## zinc telluride (ZnTe), point defect Pd(Zn)
r2SCAN+rVV10 results
palladium Bader net charge at a total defect charge of -1: -0.17 e
palladium Bader net charge at a total defect charge of -2: -0.35 e

## c-boron nitride, point defect Pd(B)
r²SCAN results
palladium Bader net charge at a total defect charge of +2: 1.02 e
palladium Bader net charge at a total defect charge of 0: 0.82 e
palladium Bader net charge at a total defect charge of -1: 0.64 e
palladium Bader net charge at a total defect charge of -2: 0.40 e
palladium Bader net charge at a total defect charge of -3: 0.14 e